Calculated properties

Formula	Space group	System	Method	Remark	Result
Ca3Hf3Cd2C2	P-4m2	+3% biaxial strain parallel to (001)	r²SCAN	doubtful: the average over energy may be far from the value at the Fermi level itself, and can even change the other way	average DOS within approximately ±0.2 eV of the Fermi level 0.729 states/eV per atom
Ag2TiWO6	R3	-	GGA-PBEsol	doubtful: it includes the strain energy of another functional's geometry	E_form -1.74 eV atom⁻¹